| Crystal | Space group | Case | Method | Bulk DOS at the Fermi level [states/(eV atom)] |
|---|---|---|---|---|
| platinum | Fm-3m, #225 | - | GGA-PBEsol | 2.00 |
| tungsten | Im-3m, #229 | - | PBEsol on rescaled r²SCAN geometries | 0.442 |
| nickel monoaluminide | Pm-3m, #221 | - | r²SCAN | 0.391 |
| palladium silicide | P-62m, #189 | - | RPBE on rescaled r²SCAN geometries | 0.212 |
| vanadium disilicide | P6_222, #180 | - | PBEsol on rescaled r²SCAN geometries | 0.719 |
| molybdenum phosphide | P-6m2, #187 | - | r²SCAN | 0.369 |
| trimolybdenum silicide | Pm-3n, #223 | - | RPBE on rescaled r²SCAN geometries | 0.475 |
| silver | Fm-3m, #225 | - | PBEsol + non-self-consistent spin-orbit coupling on rescaled r²SCAN geometries | 0.263 |
| PtAl | P213 | - | PBEsol + non-self-consistent spin-orbit coupling on rescaled r²SCAN geometries | 0.167 |
| AlCu3 | Pmmn, #59 | - | RPBE on rescaled r²SCAN geometries | 0.336 |
| titanium trialuminide | I4/mmm, #139 | TiAl3 prototype, Pearson symbol tI8 | r²SCAN | 0.395 |
| tantalum nitride | P-6m2, #187 | - | r²SCAN | 0.0277 |